- Pd1 Ti8 Zn3 (#123): r2SCAN mean Bader charge (Pd) -1.46 e, mean Bader charge (Zn) -1.13 e
- I8 K6 Yb1 (#225): r²SCAN+rVV10 nearest neighbours (Yb–I) 3.15 Å, nearest neighbours (K–I) 3.48 Å
- Y4Mg3Fe2 (P2/m): r2SCAN calculated band gap 0.00 eV
- Ba2GaGe (P21/m): r2SCAN states at the Fermi level 0.081 per eV per atom
- C32H34 (P-1): r²SCAN+rVV10 calculated band gap 4.09 eV
- Pd1 Rh4 Sn3 Sr2 (#115): r2SCAN absorption of a small sphere in water (400 to 700 nm) 21 μm²/μm³, absorption of a small sphere in water (700 to 1350 nm) 6.0 μm²/μm³
- Ag (Fm-3m): r2SCAN mean Bader charge (Ag) 0.00 e
- Cd2 Cu1 F8 (#12): HSE06 calculated least direct gap 0.97 eV